DFT results

With PBEsol, we obtain for W$_2$MoCrN$_4$ (P$\bar{6}$m2) an atomic volume of 9.4 A^3/atom.
Calculations on Mg$_2$Cd$_2$S$_2$SeTe (Amm2) with PET-OMat-S (machine-learned potential) yield a formation energy of -0.89 eV/atom.
With WC, we obtain for TaCoSi (F$\bar{4}$3m) a B$_0$ of 237 GPa.
Calculations on Ga2Al2As3Sb (R3m) with PBEsol yield a B$_0$ of 64 GPa.